r²SCAN+rVV10 run on rhombohedral ordered Sn₀.₃Si₀.₇ (R3m), (0001) plane strained biaxially by -2.4%, remaining dimensions unchanged (remark: doubtful: the gap is so narrow that the bands may be crossed or inverted) finished: calculated lowest direct band-gap energy E_dir = 0.597 eV
DFT-PBEsol run on rhombohedral caesium lead chloride (R3m), -0.5% isotropic strain within the (0001) plane finished: calculated lowest direct band-gap energy E_dir = 1.809 eV
HSE06@PBE run on monoclinic ordered In₀.₇₅Al₀.₂₅N (C2/m), -1% uniaxial deformation along [010] finished: calculated lowest direct band-gap energy E_dir = 1.690 eV
PBEsol+D3(BJ) run on AsI3 (R-3), -1% uniaxial strain along [1-100] finished: calculated lowest direct band-gap energy E_dir = 2.161 eV